Hf4SSe4Te3 [P1], zirconium-on-hafnium substitution (next to 2 Se and 4 Te), 1 in 8 by MGGAC → density of states within about 0.4 eV of the Fermi level 0.149 states/eV per atom
La2Ir4ZnGe3 [P-4m2], neutral Ge-on-Ir antisite (site 1 of 3), 30-atom cell by optB88-vdW → density of states within about 0.4 eV of the Fermi level 0.560 states/eV per atom
FeCoSi [P-62m], ruthenium-on-cobalt substitution, 1 in 9 by hybrid DFT (HSE06) → density of states within about 0.4 eV of the Fermi level 0.176 states/eV per atom, spin polarisation near the Fermi level 19.60 %, net spin moment of the cell 32 μB, largest spin moment on one atom 3.055 μB
Mg2Ni3B [R-3m], platinum-on-nickel substitution, 1 in 12 by DFT (PBEsol) → density of states within about 0.4 eV of the Fermi level 0.461 states/eV per atom
Mg2ScZn [F-43m], neutral scandium-on-magnesium antisite defect (next to 4 Mg and 4 Zn), 32-atom cell by DFT (PBEsol) → density of states within about 0.4 eV of the Fermi level 0.487 states/eV per atom
Sn3Si4C3 [P1], neutral Si vacancy (site 3 of 4), 30-atom cell by HSE12s (remark: doubtful: a label or description may not fit the structure that was computed) → density of states within about 0.4 eV of the Fermi level 0.180 states/eV per atom
SrAg3Se3 [R-3] by DFT (PBEsol) → density of states within about 0.4 eV of the Fermi level 0.643 states/eV per atom
YRu6P4 [P-6m2], neutral phosphorus-on-ruthenium antisite defect (11-fold site), 33-atom cell by DFT (LDA) → density of states within about 0.4 eV of the Fermi level 0.422 states/eV per atom
Rh3Pt5 [C2], neutral rhodium monovacancy (next to 8 Pt and 4 Rh), 32-atom cell by hybrid DFT (HSE06) → density of states within about 0.4 eV of the Fermi level 1.046 states/eV per atom
Sc4CuC2Sb [P-6m2], Sn substituting for Sb, 1 in 4 by hybrid DFT (HSE06) (remark: doubtful: the cells may differ in a second way, such as a distortion that only some of them made, so their differences needn't come from the stated change) → density of states within about 0.4 eV of the Fermi level 0.411 states/eV per atom
Ba2IrO4 [I4/mmm], Sn substituting for Ir, 1 in 5 by DFT (LDA) → density of states within about 0.4 eV of the Fermi level 0.397 states/eV per atom
W [Pm-3n], Pb substituting for W (12-fold site), 1 in 32 by r2SCAN+SOC → density of states within about 0.4 eV of the Fermi level 0.489 states/eV per atom
HfZrN2 [P-6m2], carbon-on-nitrogen substitution, 12.5% C by DFT (PBEsol) → density of states within about 0.4 eV of the Fermi level 0.246 states/eV per atom
Ca3AuAl3Ge2 [P31m], neutral boron interstitial, 27-atom cell by hybrid DFT (HSE06) → density of states within about 0.4 eV of the Fermi level 0.210 states/eV per atom
PtNi2Cu3Al6 [Fmm2], iron-on-aluminum substitution (next to 6 Al, 2 Cu, 4 Ni and 2 Pt), 1 in 12 by DFT (PBEsol) → density of states within about 0.4 eV of the Fermi level 0.373 states/eV per atom, spin polarisation near the Fermi level -23.14 %, net spin moment of the cell 3.124 μB, largest spin moment on one atom 2.738 μB
CuCo2Sn2 [Pmma] by DFT (PBEsol) → density of states within about 0.4 eV of the Fermi level 0.701 states/eV per atom, spin polarisation near the Fermi level -11.74 %, shear modulus (Hill average) 61.91 GPa, Young's modulus (Hill average) 163.5 GPa, largest spin moment on one atom 0.384 μB, Poisson's ratio (Hill average) 0.321
TiTaRu6 [P4/mmm], neutral tantalum-on-ruthenium antisite defect (next to 8 Ru and 4 Ti), 32-atom cell by r2SCAN+SOC → density of states within about 0.4 eV of the Fermi level 1.024 states/eV per atom
V5Ga2C3 [R-3m], neutral vanadium-on-gallium antisite defect, 40-atom cell by DFT (LDA) → density of states within about 0.4 eV of the Fermi level 0.600 states/eV per atom
RuPdGa2 [Fm-3m], neutral gallium-on-ruthenium antisite defect, 32-atom cell by r2SCAN+SOC → density of states within about 0.4 eV of the Fermi level 0.433 states/eV per atom
TaW7 [R-3m] by TM → density of states within about 0.4 eV of the Fermi level 0.372 states/eV per atom
Mg4La2PtCu [Amm2], zinc-on-copper substitution, 1 in 4 by TM → density of states within about 0.4 eV of the Fermi level 0.612 states/eV per atom
Zr5Ga2Sb [Fmmm], neutral zirconium-on-gallium antisite defect, 32-atom cell by r2SCAN+SOC → density of states within about 0.4 eV of the Fermi level 0.894 states/eV per atom
NbSn5 [Pmma], titanium-on-niobium substitution, 1 in 4 by DFT (r2SCAN) → density of states within about 0.4 eV of the Fermi level 0.440 states/eV per atom
YZn2Ga2 [P4/nmm], neutral gallium monovacancy (4-fold site), 30-atom cell by DFT (PBEsol) → density of states within about 0.4 eV of the Fermi level 0.319 states/eV per atom